Within r2SCAN+rVV10, Ca2AsP (P-6m2) is found to have an effective mass of electrons of 0.21 m0.